DFT results

Compound & Space group & System & Theory & Remark & Result \\
\hline
Al2GeTe (102) & I-42d, tetragonal & - & RPBE & - & adsorption energy of whole CO2 in RPBE -0.08 eV \\
GeSiSe3 & C2/m, monoclinic & - & r²SCAN+D4 & - & density 4.40 g/cm³; energy above competing phases 59 meV/atom \\
chalcopyrite BeSiAs2 & - & - & G0W0 from r²SCAN (with r²SCAN's spin-orbit coupling added) & - & calculated least direct gap by G0W0 with spin-orbit coupling 1.86 eV; calculated excess of the least direct gap over the band gap by G0W0 with spin-orbit coupling 0.05 eV \\
Li2Sr2Zn15 & R-3m & - & r2SCAN & - & formation energy -0.22 eV per atom \\
Cd3W(H2PO3)8·4H2O & P1, triclinic & - & r²SCAN+rVV10 & the magnetic order is undecided & largest atomic moment 1.06 μB; magnetisation 0.04 T; lead of parallel spins over the best other order 0.0 meV per magnetic atom \\
Sc2AlH2 & I4/mmm & - & r2SCAN & - & volume 13.3 Å³ per atom \\
CaB6 (calcium boride) & Pm-3m, cubic & - & PBEsol & - & net magnetic moment 0.00 μB per atom \\
AgGaTeSe & Cc, monoclinic & - & r²SCAN+rVV10 & - & shear modulus 17 GPa; Young's modulus 46 GPa \\
quartz (silicon dioxide) & P3221, trigonal & Mg in an interstitial position (Mg(i)) & r²SCAN, against HSE06's band edges & - & defect's donor level, below the conduction-band bottom 2.09 eV; defect's acceptor level, above the valence-band top 7.45 eV; defect's deepest level, from the nearer band edge 2.09 eV \\
Ge13Sb13Te32 & P1, triclinic & - & r²SCAN+rVV10 & - & net magnetic moment 0.00 μB per atom \\
gold bismuth phosphide (Au4BiP10) & R3m, rhombohedral & - & r2SCAN & - & volume 20.5 Å³ per atom \\
Hf6FeGa2 & P-62m & - & r2SCAN & - & density 12.19 g/cm³; energy above competing phases 33 meV/atom; cohesive energy 5.71 eV/atom; states at Fermi level 1.00 per eV per atom \\